Calculated properties

At the rSCAN level, ordered TiIn0.8Ga0.2 in P4/mmm shows a D(E) averaged from about 0.2 eV below to about 0.2 eV above EF of 0.733 states/eV per atom.
At the PBEsol level, HfTaCr2C4 in R-3m shows a D(E) averaged from about 0.2 eV below to about 0.2 eV above EF of 0.686 states/eV per atom, a spin polarization near EF of 46.27 % and a maximum local spin moment of 1.557 μ_B.
At the r2SCAN+SOC level, Ta4AlW5 in P4/mmm shows a D(E) averaged from about 0.2 eV below to about 0.2 eV above EF of 0.659 states/eV per atom.
At the HSE06 level, Zn2In2GaGe in P1 (ε_biax = -0.8% in the (001) plane) (remark: doubtful: this method may have relaxed the cell to another structure than the given one) shows a D(E) averaged from about 0.2 eV below to about 0.2 eV above EF of 0.304 states/eV per atom, a strain-induced change in total energy of 0.937 meV/atom and a mean in-plane normal stress in the tension-positive convention of -0.817 GPa.